DFT results

According to HSE06 + spin-orbit coupling, electrons in the conduction band of monoclinic sodium trithiocarbonate (C2/c, no. 15) has a maximum power factor divided by relaxation time at 300 K of 8.7 ×10¹⁰ W/(m K² s), a maximum power factor divided by relaxation time at 600 K of 19 ×10¹⁰ W/(m K² s) and a maximum power factor divided by relaxation time at 900 K of 29 ×10¹⁰ W/(m K² s).
At the DFT (r2SCAN) level, orthorhombic BaSrTa$_{2}$O$_{7}$ (Immm, no. 71) (at 600 K) shows a phonon thermal conductivity of 2.5 W/(m K), a lattice thermal conductivity κ$_{pure}$ of isotopically pure material of 2.5 W/(m K), a κ$_{L}$ at 100 nm grain size of 2.2 W/(m K), a lattice contribution to the thermal diffusivity of 0.93 mm²/s, a constant-volume heat capacity of 2.68 MJ/(m³ K) and a heat-capacity-weighted relative anharmonic linewidth (% of phonon frequency) of 5.9.
According to DFT (r2SCAN), Ba3Ge6O9N4 (P3) (at 300 K) has a phonon frequency below which 50% of the heat is carried for a grain size of 100 nm of 46 cm-1 and a phonon frequency below which 90% of the heat is carried for a grain size of 100 nm of 187 cm-1.
According to r²SCAN+rVV10, monoclinic niobium tetrabromide (C2/m, no. 12) has a u$_{rms}$(Nb) along a at 298 K of 0.124 Å, a u$_{rms}$(Nb) along b at 298 K of 0.103 Å, a square root of the c-axis mean-square displacement (MSD) of Nb at 298 K of 0.136 Å, a u$_{rms}$(Br) along a at 298 K of 0.153 Å, a u$_{rms}$(Br) along b at 298 K of 0.128 Å and a square root of the c-axis mean-square displacement (MSD) of Br at 298 K of 0.155 Å.
At the r²SCAN+rVV10 level, cubic Ba$_{4}$SiAs$_{4}$ (P$\bar{4}$3n, no. 218) shows a phonon cut-off frequency ν$_{max}$ of 349 cm-1, an average phonon wavenumber of 127 cm-1, a Debye temperature θ$_{D}$ from the average phonon frequency of 243 K, a largest gap in the phonon spectrum of 125 cm-1, a ZPVE of 23.6 meV per atom and a specific isochoric heat capacity c$_{v}$ at T = 298 K of 0.245 kJ/(kg K).
According to DFT (r2SCAN), trigonal potassium hexafluorotitanate (P$\bar{3}$m1, no. 164) has a per-axis rms displacement of K atoms from equilibrium at 298 K of 0.139 Å, a per-axis rms displacement of Ti atoms from equilibrium at 298 K of 0.105 Å and a per-axis rms displacement of F atoms from equilibrium at 298 K of 0.148 Å.
At the DFT (r2SCAN) level, orthorhombic LaAuOTe (Cmme, no. 67) shows a phonon cut-off frequency ν$_{max}$ of 496 cm-1, a highest Γ-point LO phonon wavenumber of 496 cm-1, an average phonon wavenumber of 159 cm-1, a Debye temperature θ$_{D}$ from the average phonon frequency of 306 K, a largest gap in the phonon spectrum of 39 cm-1 and a ZPVE of 29.6 meV per atom.
At the DFT (r2SCAN) level, trigonal barium metaniobate (P$\bar{3}$1m, no. 162) (remark: has imaginary modes; without LO-TO splitting) shows a maximum zone-center phonon frequency (no LO-TO splitting) of 751 cm-1.
At the DFT (r2SCAN) level, trigonal ordered Na$_{0.5}$Li$_{0.5}$NbSe$_{2}$ (P$\bar{3}$m1, no. 164) (at 600 K) shows a median group velocity of heat-carrying phonons along the direction of highest thermal conductivity of 2.1 km/s and a median heat-carrier lifetime in the most thermally conductive direction of 5.5 ps.
According to DFT (r2SCAN), orthorhombic Pr$_{4}$C$_{2}$Cl$_{5}$ (Immm, no. 71) has a superconducting energy gap in the absence of 4f moments of 0.039 meV, a London penetration depth in the absence of 4f moments of 120 nm, a superconducting coherence length without 4f magnetic moments of 1600 nm, a phonon-enhanced Sommerfeld coefficient of 7.9 mJ/(K² mol of formula units), a spin-summed Fermi-level DOS of 0.21 per eV per atom and an unscreened plasma frequency of 2.0 eV.
According to DFT (r2SCAN), orthorhombic Sr$_{2}$ScGaS$_{5}$ (Cmc2$_{1}$, no. 36) has a phonon cut-off frequency ν$_{max}$ of 409 cm-1, a highest Γ-point LO phonon wavenumber of 408 cm-1, an average phonon wavenumber of 196 cm-1, a Debye temperature θ$_{D}$ from the average phonon frequency of 376 K, a largest gap in the phonon spectrum of 0 cm-1 and a ZPVE of 36.4 meV per atom.
According to HSE06 + spin-orbit coupling, holes in HgCdSe2 (Pmn21) has a peak relaxation-time-normalized power factor at 600 K with S at least 100 μV K⁻¹ in absolute value of 15 ×10¹⁰ W/(m K² s).
According to r²SCAN+rVV10, rhombohedral RbLaSe$_{2}$ (R$\bar{3}$m, no. 166) has a Rb phonon band center of 78 cm-1, a La phonon band center of 108 cm-1 and a Se phonon band center of 119 cm-1.
According to DFT (r2SCAN), γ-tellurium dioxide (P2$_{1}$2$_{1}$2$_{1}$, no. 19) (at 600 K) has a median mean free path of heat-carrying phonons of 10 nm, a median group velocity of heat-carrying phonons of 2.1 km/s and a median relaxation time of heat-carrying phonons of 4.9 ps.
According to DFT (r2SCAN), SrBiO2Cl (Cmcm) has an energy above the convex hull of 0.0 meV per atom, an E$_{coh}$ of 4.44 eV atom⁻¹, a D$_{calc}$ of 6.03 g/cm3 and a formation energy with SOC of -2.153 eV atom⁻¹.
At the r²SCAN+U level, Co2TeO6 (P42/mnm) shows a per-axis rms displacement of Co atoms from equilibrium at 298 K of 0.046 Å, a per-axis rms displacement of Te atoms from equilibrium at 298 K of 0.043 Å and a per-axis rms displacement of O atoms from equilibrium at 298 K of 0.067 Å.